{"compound": "N3 Zr4", "space_group": "#12", "method": "DFT-r2SCAN", "C44 [GPa]": 144, "C55 [GPa]": 120, "C66 [GPa]": 112, "C15 [GPa]": 1.6, "C25 [GPa]": 13.8, "C35 [GPa]": -3.0}
{"compound": "F8 Hf1 K1 Na2", "space_group": "#10", "method": "DFT-r2SCAN", "DOS effective mass m_d* of the conduction band [m_e]": 21, "effective DOS N_c (T = 300 K) [per cm³]": 2.4e+21, "hole effective mass [m_e]": 32, "hole DOS mass m_dh [m_e]": 23, "effective density of states at the valence band edge at room temperature [per cm³]": 2.8e+21, "ΔE to next VB (same spin) [eV]": 0.00}
{"compound": "Mn1 Rh2 Si1", "space_group": "#123", "method": "DFT-r2SCAN", "reflectance dip wavelength [nm]": 460, "reflectance at the dip minimum [%]": 40}
{"compound": "Am2 Ga1 Mn1 O6", "space_group": "#14", "method": "r2SCAN+U", "manganese electric field gradient (V_zz) [×10²¹ V/m²]": -4.17, "electric field gradient asymmetry η at the manganese nucleus": 0.14, "modulus of the manganese nuclear quadrupole coupling e²Qq/h [MHz]": 33.3, "highest ν_NQR(Mn) [MHz]": 9.94, "gallium electric field gradient (V_zz) [×10²¹ V/m²]": -9.42, "electric field gradient asymmetry η at the gallium nucleus": 0.65}